Calculations on the point defect Er_{Zn} in cubic ZnS with r2SCAN with HSE06 band edges (remark: this method missed its lab check) yield a highest stable defect charge state of 1 e and a q_min (lowest stable charge state) of 0.00 e.
With PBEsol on HSE06 geometries, we obtain for N on O's site next to Sr on Hf's site in HfZrO4 (space group Pc) (polar orthorhombic phase, Hf and Zr in alternate (001) planes, charge +2, spin 1/2, on the O site with 2 Hf and 1 Zr at a mean 2.11 Å, about C1 symmetry, nucleus: Hf with 7 O at 2.01 to 2.35 Å and 1 N at 2.65 Å, 2.65 Å from the atom with the most spin) a net spin within the atom's Voronoi cell of 0.003 electrons.
Calculations on a Ga atom (bonded to 5 O; 3.80 Å from the defect) at an O vacancy (charge 0; the missing O was bonded to 1 In and 3 Ga; nearest metals Ga at 1.5 Å, Ga at 2.0 Å, Ga at 2.4 Å, In at 2.5 Å and Ga at 3.2 Å) in amorphous InGaZnO_x (In/Ga/Zn molar ratio 1/4/1) with LAK on r2SCAN geometries (remark: such values missed their lab check; a learned potential made the glass) yield a ⁷¹Ga C_Q of 28.6 MHz.
With PBE0-D3(BJ)/SMD//B3LYP-D4 with no outer waters, we obtain for the aqueous conversion of [Ce(H3SiO4)2(OH)(H2O)4] (distorted capped trigonal prismatic, doublet, ligand bound by 2 O, protonated at O ×6) to [Ce(H2SiO4)(H3SiO4)(H2O)5] (dodecahedral, doublet, ligand bound by 3 O, protonated at O ×5) (balanced by liquid water; ligand, in any protonation state: silicate) (remark: not checked against measurements) a standard-state Gibbs free energy change (25 °C) of 17.2 kJ mol⁻¹.
Calculations on the Al_Ni substitutional defect at the coincidence interface of NiSi2(111) terminated by Si and TiN(111) terminated by N (on the highest-compression Ni site, 1 solute per 0.88 nm², 7:12 surface-cell ratio, 10.9° in-plane rotation, TiN under -2.8% and -2.8% strain) with r²SCAN (remark: not checked against measurements; an idealized interface, with no sites tried inside the TiN; the solute relaxes over 1 Å off that site) yield an E_seg relative to a substitutional site in bulk NiSi2 (negative if bound) of -0.51 eV.
With LAK on r2SCAN geometries, we obtain for an O atom (bonded to 2 Ga and 1 Zn; 3.22 Å from the defect) at interstitial H (charge +1; as a hydroxyl; nearest metals Ga at 2.6 Å, In at 2.7 Å, In at 2.7 Å, Zn at 3.2 Å and Ga at 3.2 Å) in amorphous In-Ga-Zn oxide (In:Ga:Zn = 2:3:1) (remark: such values missed their lab check; a learned potential made the glass; includes a lasting rearrangement of the glass) a ¹⁷O QCC (C_Q) of 4.83 MHz.
Calculations on the recoil ejection of H2O from the surface of GaN(0001) with three of every four top Ga atoms bonded to OH and the fourth to H2O (one run with H2O recoiling as a unit at an initial 2.574 eV along the outward normal, bound to the surface by 1 O–Ga bond, its O starting 0.52 Å below the uppermost atom, 1.05 nm² supercell at 0 K) with r2SCAN molecular dynamics (remark: may be off, as the trajectory didn't conserve energy well) yield a H2O displacement along the outward normal at t = 10.3 fs of 0.51 angstrom, a H2O displacement along the outward normal at t = 23.8 fs of 1.04 angstrom, a H2O displacement along the outward normal at t = 38.8 fs of 1.53 angstrom, a H2O displacement along the outward normal at t = 56.8 fs of 2.04 angstrom and a H2O displacement along the outward normal at t = 76.3 fs of 2.52 angstrom.
Calculations on the La_{Al}–Zr_{Al} complex in α-Al2O3 (charge +1, atom: O with 3 Al at 1.85 to 2.02 Å and 1 Zr at 2.01 Å, 2.0 Å from the defect) with PBEsol ΔSCF on r2SCAN geometries (remark: such values missed their lab check) yield an O 1s core-level shift (CLS) referenced to the ideal bulk crystal of 0.39 eV.
With r2SCAN+rVV10, we obtain for the etch step (*O)2SiF2 + HF(g) + H2O(g) → (*O)SiF3 + *OH + H2O(g) (HF breaking the Si-O back bond, with H2O as the proton's relay) on (0001)-oriented α-quartz (SiO2) with surface fluorine at an areal density of 9.7 atoms/nm² (computational cell spanning 1.44 nm² in the surface plane) (remark: the saddle may be that of another motion) a Si-F distance at the transition state (a bond that the reaction forms) of 1.66 Å, a transition-state O-H distance, shorter of the two bonds made of 0.97 angstrom, a transition-state O-H distance, longer of the two bonds made of 1.09 angstrom, a fluorine–hydrogen separation in the transition state for the bond that breaks of 1.95 angstrom, an oxygen–hydrogen separation in the transition state for the bond that breaks of 1.37 angstrom and a silicon–oxygen separation in the transition state for the bond that breaks of 1.82 angstrom.
Calculations on O interstitial near the SiO2–Si(111) interface (0.6 Å into Si from interface 1, 2 Si bonds at q = 0, 2 Si bonds at q = -2) with TASK (remark: one site in one model; a metastable level in HSE06; its rebonding leaves an atom further out short of a bond; its depth differs with its charge; the same calculation in HSE06 missed its lab check) yield a thermodynamic charge-state transition energy (-1/-2) from the top of the silicon valence band of 1.00 eV.
Calculations on an O atom (neighbours Zn at 2.01 Å (which has 4 O), Zn at 2.04 Å (4 O), In at 2.13 Å (5 O), In at 2.15 Å (5 O); 3.94 Å from the defect) at an O vacancy holding one H (charge +1; as H on metal; the missing O was bonded to 3 In; nearest metals In at 1.9 Å, In at 2.3 Å, In at 2.6 Å, Zn at 3.3 Å and Zn at 3.3 Å) in amorphous In-Zn mixed oxide with a molar In-to-Zn ratio of 1:1 with r²SCAN (remark: not checked against measurements; a learned potential made the glass; includes a lasting rearrangement of the glass; without the cell's charged background, about 0.2 eV higher per unit of positive charge; with the core hole its sign may differ) yield an initial-state oxygen 1s core-electron binding energy minus its mean value in the film without defects of -0.23 eV and an O 1s BE shift (initial state only, same atom, defective minus pristine) of 0.32 eV.
With rev-vdW-DF2, we obtain for the band of the wag of SiH2 bonded to two O (mixed with the antisymmetric Si-O stretch of O bonded to Ga and Si; one mode per cell) at the reacting site after the step O-H* + O-SiH2(NEt2)* → (O)2SiH2* + HNEt2 (earlier: SiH2(NEt2)2 binds at O-H and loses NEt2 as HNEt2) on amorphous InGaZnO4 slab bearing 6.9 OH per square nanometer of surface (cell covering 1.2 square nanometres) (remark: such values missed their lab check in r2SCAN+rVV10; one small patch, and a learned potential made the glass; the product may have lower forms) an ω_harm of 899 cm-1.
Calculations on the Mg_{In}–Sn_{In} complex in bixbyite In2O3 (space group Ia-3) (lowest-energy configuration for each charge state) with HSE06 (remark: the supercell may bias an open shell's anisotropy; not checked against measurements) yield a minimum dE_f/dε over defect orientations for biaxial tensile strain in the (001) plane, q = +1, EF at the VBM of 41 meV/%, a (dE_f/dε_∥)_max over orientations, (001) biaxial strain, tension positive, q = +1, EF = E_VBM of 107 meV/%, a rate of change of the formation energy with uniaxial-stress tensile strain along [110], q = +1, Fermi energy at the valence band edge, lowest value over orientations of -6 meV/% and a max. dE_f/dε over orientations (uniaxial stress ∥ [110], tensile ε > 0, q = +1, EF = E_VBM) of 62 meV/%.
With vdW-DF2, we obtain for HBr/Ru(10-10), clean surface (molecularly adsorbed at 1.09 per nm²) (remark: the same calculation in r2SCAN+rVV10 missed its lab check; at best metastable, as a reacted form is lower in r2SCAN+rVV10) an adsorption energy, negative when adsorption is favourable of -0.35 eV.
With B3LYP-D4/C-PCM with no outer waters, we obtain for aqueous [Ti(NH3)(OH)4(H2O)] (distorted octahedral, singlet) a Ti–NH3 bond length of 2.304 angstrom, a shortest Ti–O(hydroxo) bond distance of 1.852 angstrom, a maximum Ti–OH bond distance of 1.882 angstrom and a Ti–O(H2O) bond length of 2.524 angstrom.
Calculations on an ordered monolayer of the alcohol C10H5F17O (R-OH → RO* + ½ H2, R = 1H,1H,2H,2H-perfluorodecyl) on adsorbate-free Ag(111) surface (Γ = 2.32 molecules nm⁻², 1/cell) with BEEF-vdW on rev-vdW-DF2 geometries (remark: this kind of calculation missed its lab check; such changes were mostly too negative) yield an overlayer-induced change in work function ΔW of 0.05 eV.